Task: estimate the RPBE result for Fe on a lattice site in W (remark: the same calculation in PBEsol missed its lab check).
Answer: defect relaxation volume -3.3 Å3, slope of the defect formation energy versus biaxial strain in the (110) plane (tensile positive) 70 meV/% and formation energy change per unit tensile strain under [100] uniaxial stress 27 meV/%

Task: estimate the r²SCAN result for a free-standing 3.13 nm thick (001) film of MoSi2 (#139) (24 atomic planes, both surfaces ending in Si 1.29 Å above the adjacent Mo plane as cut) (remark: not checked against measurements).
Answer: per-atom excess energy E_exc vs. bulk (0 K) 0.132 eV/atom and (E − E_bulk)/A at 0 K (A the nominal surface area) 2.46 J/m2

Q: What does rev-vdW-DF2 give for substitutional F at the Al site 2.5 Å below the Al/Sc-terminated Al3Sc(111) surface (F moves off-site on relaxation) (remark: this method missed its lab check on pure metals)?
A: The F_Al defect formation energy with chemical potentials fixed by gas-phase HF minus ½ H2 for F and the elemental solid for Al is 0.63 eV and the segregation energy relative to the equivalent site 4.9 Å below the surface (negative if this site is favored) is -0.23 eV.

Task: estimate the rev-vdW-DF2 result for the reaction COH* → CO* + H* on Ru(0001) (remark: not checked against measurements).
Answer: reaction energy at infinite separation of the adsorbed species -0.74 eV

Task: estimate the PBEsol + harmonic transition-state theory on rescaled r²SCAN geometries and vibrations result for interstitial N diffusion in IrSi (#62) (along [010], the fastest diffusion direction) (remark: not checked against measurements; reaching this path from the most stable site may cost more).
Answer: common logarithm of the diffusion constant in m² s⁻¹ at 100 °C -21.3, common logarithm of the diffusion constant in m² s⁻¹ at 400 °C -14.6, common logarithm of the diffusion constant in m² s⁻¹ at 800 °C -11.5, apparent activation energy of the diffusion coefficient at 400 °C 1.12 eV and log10 of the diffusion pre-exponential factor D_0 (m²/s) at 400 °C -6.3

Task: estimate the HSE06 on r²SCAN geometries result for a Ga atom (bonded to 5 O; 3.48 Å from the defect) at an O vacancy holding two H (charge 0; as two H on metals; the missing O was bonded to 1 Ga and 3 Zn; nearest metals Ga at 1.8 Å, Zn at 2.0 Å, Zn at 2.2 Å, Zn at 2.2 Å and Ga at 3.0 Å) in a-In–Ga–Zn–O with cation ratio In:Ga:Zn = 1:3:2 (remark: such values missed their lab check; a learned potential made the glass).
Answer: quadrupole interaction constant C_Q of the ⁷¹Ga nucleus -21.2 MHz

Task: estimate the ωB97M-V//ωB97X-D3(BJ) result for the reaction OCH3⁺(g, rearranged) → HCHO⁺(g) + H(g) (parent molecule: methoxy radical) (remark: not checked against measurements).
Answer: ΔE of dissociation at 0 K 4.52 eV

Task: estimate the rev-vdW-DF2 result for the reaction NH3* → NH2* + H* on N/Ti-terminated TiN(100) (remark: not checked against measurements).
Answer: reaction energy at infinite separation of the adsorbed species 0.78 eV

Q: What does LAK on r²SCAN geometries give for an In atom (bonded to 6 O at 2.04 to 2.38 Å) in amorphous In-Ga oxide (In:Ga = 1:1) (defect-free, quenched sample 3) (remark: such values missed their lab check, which had only other elements; a learned potential made the glass)?
A: The C_Q (e²qQ/h) of ¹¹⁵In is 258 MHz.

Q: What does rev-vdW-DF2 on r²SCAN+rVV10 geometries give for the reaction Si-O + H2O → Si-OH + H-O of one molecule with one Si-O bond in silicon oxycarbide (amorphous, 9 at% C, 0 at% H, model formula Si42C10O64) (typical-bond average, N = 3) (remark: barely checked against measurements; the glass is a bond-switching model; probably about 0.2 eV too low, to judge by coupled cluster on molecules; at some sites the attacked bond doesn't fully break)?
A: The relative TS energy ΔE_TS (w.r.t. the gas-phase reactant and guest-free glass) is 1.50 eV.

Q: What does r²SCAN on r²SCAN+rVV10 geometries give for a surface O atom (bonded to H and Si, and to Hf of the adsorbate; 0.1 Å above the adsorbate-free surface's top heavy atom) beside the adsorbed product of the step B-O-H* + HfCl4 → B-O-HfCl3* + HCl (earlier: BCl3 binds at O-H and loses Cl as HCl, then H2O replaces the grafted group's Cl with OH, releasing HCl (twice)) on α-cristobalite SiO2(101) with 4.9 Q³ silanols/nm² (adsorbed at an areal density of 0.61/nm²) (remark: the product may have lower forms)?
A: The Bader charge on O in the ground state is -1.46 e and the net Bader charge of the core-ionized oxygen atom, core-hole charge included is -0.90 e.

Q: What does HSE06 give for regular O site near the interface between amorphous InGa3Zn2O8 and amorphous Al2O3 on top of it (1.6 Å into the amorphous InGa3Zn2O8 from interface 2, total charge +1, reaction: O-H → H on another O, sought towards the channel's middle) (remark: one path at one site in one model; not checked against measurements)?
A: The forward reaction barrier is 0.60 eV.

Task: estimate the scalar-relativistic Hartree-Fock result for an isolated pair of neutral Y and Hf atoms (lowest electronic state found, relative to the separate atoms) (remark: not checked against measurements; lacks spin-orbit coupling, which matters here).
Answer: pair potential V(r) at r = 1.1 Å 146.9 eV, pair potential V(r) at r = 1.2 Å 96.20 eV, pair potential V(r) at r = 1.3 Å 64.16 eV, pair potential V(r) at r = 1.4 Å 43.13 eV, pair potential V(r) at r = 1.5 Å 28.89 eV and pair potential V(r) at r = 1.6 Å 19.39 eV

Task: estimate the HISS result for Ga on the Hf site in ordered Hf0.5Zr0.5O2 (#7) (net magnetization 0 μB (q = -1), 1 μB (q = -2)) (remark: one charge is never the lowest (negative U); such values missed their lab check).
Answer: Franck–Condon shift d_FC in charge state -1, from the geometry of charge state -2 1.60 eV, dimensionless Huang–Rhys coupling constant S for the defect relaxing in charge state -1 from its charge -2 geometry 40, ħω_eff, charge state q = -1, along the -1/-2 configuration coordinate 36 meV and ħω_eff, charge state q = -2, along the -1/-2 configuration coordinate 30 meV

Q: What does RPBE ΔSCF on r²SCAN+rVV10 geometries give for a surface Ni atom (bonded to 4 Si, and to C of the adsorbate; 0.3 Å above the adsorbate-free surface's top heavy atom) beside intact adsorbed CO on bare NiSi(010), in the setting Pnma, whose b is the shortest axis (coverage 0.89 per nm²) (remark: its lab check passed, but had no case like this; the thin slab distorts; the surface is metastable, as it has a lower form)?
A: The Ni 2p3/2 binding energy shift relative to the substrate peak is -0.03 eV.

Q: What does PBEsol give for Pt2Sn3 (P63/mmc) (r2SCAN structure)?
A: The v_F (Fermi-surface average) is 9.03 ×10⁵ m/s.

Task: estimate the r²SCAN result for a Zn atom (bonded to 4 O; 3.33 Å from the defect) at interstitial H (charge +1; as a hydroxyl; nearest metals Ga at 2.5 Å, Zn at 2.5 Å, Zn at 2.5 Å, Zn at 2.6 Å and Zn at 2.9 Å) in a-In–Ga–Zn–O with cation ratio In:Ga:Zn = 1:1:4 (remark: not checked against measurements; a learned potential made the glass; without the cell's charged background, about 0.2 eV higher per unit of positive charge; with the core hole its sign may differ).
Answer: Zn 1s binding energy shift in the initial-state approximation, relative to the Zn mean in the pristine film 0.01 eV and Zn 1s binding energy shift in the initial-state approximation, relative to the same atom without the defect 0.04 eV

Q: What does LDA give for tetragonal P42/nmc HfO2 (in-plane cell vectors of the polar phase's (011) plane scaled by +3% biaxial strain, own orientation of lowest energy) (remark: the same calculation in r2SCAN+rVV10 missed its lab check; the tetragonal cell is distorted, and is tetragonal only on average)?
A: The relative energy with respect to the ferroelectric Pca2_1 film is 53.6 meV per formula unit.

Task: estimate the r²SCAN with HSE06 band edges result for P on the O site in ordered PbZr0.5Ti0.5O3 (#160) (Wyckoff 9b, neighbors Zr ×1, Ti ×1, Pb ×1, avg. distance 2.19 Å, growth most favoring the defect, Δμ(P) = -3.52 eV and Δμ(O) = -2.49 eV vs. the elements) (remark: an unsure finite-size correction; not checked against measurements).
Answer: defect formation energy at the valence band maximum (q = +5) -4.14 eV

Q: What does HSE06 on r²SCAN geometries give for an O atom (bonded to 3 Ga at 1.80 to 2.14 Å) (the lower in coupling of 2 such) in amorphous-phase Ga2O3 (quenched, defect-free, sample ID 4) (remark: such values missed their lab check; a learned potential made the glass)?
A: The NQCC C_Q for ¹⁷O is 5.15 MHz.

Q: What does r²SCAN on r²SCAN+rVV10 geometries give for the reaction Ge-O + H2O → Ge-OH + H-O of one molecule with one Ge-O bond in amorphous GeO2 (mean over 3 typical bonds) (remark: barely checked against measurements; a learned potential made the glass; probably about 0.2 eV too low, to judge by coupled cluster on molecules; at some sites the attacked bond doesn't fully break; at some sites it includes the molecule's move from another atom, where it may react more easily)?
A: The E_a (from the molecule's lowest state next to the bond) is 1.38 eV.

Q: What does PBE0-D3(BJ) give for gaseous AlH3(CO)?
A: The total dipole moment is 1.93 D, the HOMO level is -8.32 eV, the calculated E_gap (HOMO-LUMO) is 6.13 eV, the E_ZPVE is 70.0 kJ/mol, the entropy at 298 K and standard pressure is 284 J/(mol K) and the harmonic wavenumber of the strongest infrared band is 704 cm⁻¹.

Q: What does PBEsol give for rutile-phase TiO2 with 1 substitutional Si on the Ti sublattice per 8-formula-unit supercell (epitaxial (110) film, +2% in-plane biaxial strain, P1 symmetry) (remark: not checked against measurements; for one orientation of the dopants)?
A: The lowest zone-centre optical mode frequency (24-atom cell, LO–TO splitting neglected) is 34 cm⁻¹ and the ω_max(Γ) (optical modes, 24-atom cell, no LO-TO splitting) is 796 cm⁻¹.

Q: What does PBEsol give for wurtzite AlN with Ca on 16.7% of the cation sites and Hf on 16.7% of the cation sites ((0001) film at +2% biaxial strain, one quasi-random Al32Ca8Hf8N48 cell) (remark: not checked against measurements)?
A: The ε_⊥(0) relative to c at fixed strain is 10.59 and the clamped static relative permittivity along the c axis is 14.11.

Task: estimate the r²SCAN result for Se on As's site at the intrinsic stacking fault on (111) in AlAs (F-43m) (charge +1) (remark: not checked against measurements).
Answer: dopant segregation energy at the site closest to the fault plane, taken from the side of the polar fault with the lower dopant energy, negative values meaning segregation is favored 0.023 eV and dopant segregation energy at the most favorable site near the fault, taken from the side of the polar fault with the lower dopant energy, negative values meaning segregation is favored 0.001 eV

Task: estimate the r²SCAN result for a single Ca vacancy at the mixed Ca/Si-terminated CaSi(001) surface (CrB type) (bulk-truncated surface) (remark: not checked against measurements; its lowest form is Si vacancy plus Si on Ca's site; may not be converged with the cell's size; this ideal face wouldn't be stable in equilibrium; uses lower magnetic states in which it wasn't relaxed).
Answer: ΔE_f^eff vs. stoichiometric bulk at 300 °C 1.27 eV

Task: estimate the optB88-vdW//r²SCAN+rVV10 result for the reaction PH3 → PH2* + H* (with the H going to the surface's N, opening one of the surface's Si-N bonds) on amorphous Si3N4 with 4.3 NH2 and 4.3 NH per nm² (1.16 nm² cell) (remark: not checked against measurements; its edge-sharing tetrahedra may be unusually reactive; one patch of a glass that a learned potential made; the slab has a lower form).
Answer: ΔE_r for forming the adsorbed products from the non-interacting reactants, with the surface annealed -0.07 eV

Q: What does rev-vdW-DF2 give for SiH2Cl adsorbed on CoSi(100) exposing both Co and Si atoms?
A: The sum of net atomic Bader charges over the adsorbate is -0.08 e, the Δφ on adsorption at 1.17 nm² per adsorbate is 0.02 eV and the highest adsorbate normal-mode frequency (harmonic approximation) is 2148 cm⁻¹.

Task: estimate the r²SCAN ΔSCF on r²SCAN+rVV10 geometries result for a Cl atom (bonded to 3 Cu of the surface) of the adsorbed product of the step MoOCl4 → MoOCl3* + Cl* on clean Cu(111) (adsorbed at an areal density of 1.14/nm²) (remark: its lab check passed, but had no case like this; may be in another magnetic state; the product may have lower forms).
Answer: Cl 2p3/2 BE (vs. E_F, one-point calibration to experiment) 198.10 eV

Q: What does LDA on r²SCAN+rVV10 geometries give for a shorted capacitor of tetragonal (P4mm) PbTiO3 (001) between SrO-ended SrRuO3(001) electrodes (17 cation planes thick, ending in TiO2, cubic perovskite SrRuO3 strained to fit the film, abrupt single-domain model, with Sn in place of all the outermost cations at its top interface, polarized toward the top interface) (remark: not checked against measurements; sensitive to spin; a band edge is near the Fermi level in r2SCAN+rVV10, so carriers may spill into the film; sensitive to spin in the reference capacitor; carriers spilled into the film in r2SCAN+rVV10, so barriers and fields reflect a pinned band edge, not the interface in the reference capacitor)?
A: The shift in the top-electrode electron injection barrier, referenced to the stoichiometric interface is -0.05 eV.

Task: estimate the ωB97M-V/C-PCM//B3LYP-D4 result for the aqueous oxidation of the Si-H bond of Si(OSiH3)3-H (a cluster model of silicon's native oxide) by HO2⁻ (3 further explicit waters, etchant at 1 mol/L, multistep oxidation) (remark: this method missed its lab check; the change with temperature is unreliable; probably too high, as this functional overestimates saddles with a long O-O bond).
Answer: log10(k_Eyring/s⁻¹) per bond at 80 °C with 1 mol/L etchant 2.0

Task: estimate the r²SCAN on r²SCAN+rVV10 geometries result for a nonpolar o-phase (Pbcn) ZrO2 (110) film with 4 layers of metal ions and vacuum on both sides (planes indexed using lattice constants 5.0, 5.6, 5.2 Å, after adsorption of 3 H2O on each face of the 39 Å² cell) (remark: not checked against measurements; the Pbcn crystal isn't quite a minimum; it may have no barrier to the lower form; only metastable).
Answer: relative energy (references: bulk monoclinic P21/c and free H2O, 0 K) 24.7 meV per cation